Simulation summary

Task: estimate the r2SCAN result for Ba2CuGa3Al4 (P-4m2, tetragonal).
Answer: ε″ (interband, 3 eV) 18 and ε″ (interband, 5 eV) 6.1

Q: What does r2SCAN give for Mg2InNbO6 (R3, rhombohedral)?
A: The pressure derivative of the band gap is 14.3 meV/GPa, the calculated band-gap deformation potential dE_g/d ln V is -2.34 eV, the calculated aV (lowest direct gap) is -2.58 eV and the bulk modulus under hydrostatic loading is 164 GPa.

Task: estimate the r²SCAN+rVV10 result for C10H16CoN2O4S4 (P21/c).
Answer: saturation magnetization 0.091 T

Q: What does r²SCAN+rVV10 give for K2Ca2SbP (P4mm, tetragonal)?
A: The volume is 34.5 Å³/atom.